α-sodium metaaluminate (space group #166), neutral oxygen-site vacancy, biaxial ε$_∥$ = +1.2%, (0001) plane in the ordered lattice's basis, cell size 28 atoms | DFT-PBE | calculated largest gap near E$_F$ 2.832 eV | calculated energy gap between occupied and unoccupied states 2.832 eV
VMo3Te8 (space group Pm) | rVV10 | calculated bandgap 0.00 eV
W$_2$SSe$_3$ (space group #156) | HSE06@PBE | calculated largest gap near E$_F$ 1.278 eV | calculated energy gap between occupied and unoccupied states 1.278 eV
Hf$_2$TiGeO$_8$ (space group #1) | DFT (LDA) (remark: doubtful: it includes the strain energy of another functional's geometry) | alloy formation enthalpy from the Pc parent compounds HfTiO$_4$ and HfGeO$_4$ 0.408 meV/atom